Crystal  Symmetry  Case  Method  Remark  Result
monoclinic La3SrBa2N3O3  Cm, No. 8  -  SOGGA11  -  direction-averaged hole mass mh (harmonic mean) 1.060 m₀
orthorhombic AgYSrS3  Cmcm, No. 63  -  DFT (PBEsol)  -  direction-averaged hole mass mh (harmonic mean) 0.519 m₀
orthorhombic BiCa3BaTe2Br  Immm, No. 71  -  r2SCAN meta-GGA  -  direction-averaged hole mass mh (harmonic mean) 0.319 m₀; maximum zone-centre phonon frequency ω_max of the modelled cell 166.5 cm^-1; formation energy referenced to the I4/mmm phases of Ba4BiTe2Br and Ca4BiTe2Br 42.69 meV per atom
tetragonal UAg2O4  I4/mmm, No. 139  -  r2SCAN meta-GGA  -  direction-averaged hole mass mh (harmonic mean) 1.169 m₀
β-SrCN2  R-3m, No. 166  -  TPSS  -  direction-averaged hole mass mh (harmonic mean) 0.911 m₀
NdHI2  P63/mmc  -  r2SCAN+D3(BJ)  -  direction-averaged hole mass mh (harmonic mean) 1.587 m₀; largest atomic spin magnetic moment 2.706 μ_B
CsPdCl3  C2/m  -  r2SCAN meta-GGA  -  direction-averaged hole mass mh (harmonic mean) 2.949 m₀
BaSr2CaS4  P2/m  -  r2SCAN meta-GGA  -  direction-averaged hole mass mh (harmonic mean) 0.572 m₀
rhombohedral Zn2Hg2BeS5  R3m, No. 160  -  r2SCAN meta-GGA  -  direction-averaged hole mass mh (harmonic mean) 0.424 m₀
monoclinic V2SrBaO7  C2, No. 5  -  rev-vdW-DF2  -  direction-averaged hole mass mh (harmonic mean) 3.088 m₀
tetragonal ordered SrZr0.5Ti0.5N2  P4mm, No. 99  -  TASK  -  direction-averaged hole mass mh (harmonic mean) 0.612 m₀
trigonal ordered AgAl0.5Ga0.5O2  P-3m1, No. 164  superlattice with 1/1 periodicity  TASK  doubtful  direction-averaged hole mass mh (harmonic mean) 2.265 m₀